Calculated properties

Task: estimate the optB88-vdW//r²SCAN+rVV10 result for bis(tert-butylimido)bis(dimethylamido)molybdenum adsorbed on a full inhibitor layer of acetic acid (bound by AcOH + OH* → C2H3O2* + H2O; 3.4 per nm²), less one molecule per cell, on a-SiO2 slab with 4.1 surface OH per nm² (slab cell with a surface area of 1.45 nm²) (remark: not checked against measurements; one patch of a glass that a learned potential made; the slab has a lower form).
Answer: molecular adsorption energy, E(surface + molecule) − E(surface) − E(molecule) -1.30 eV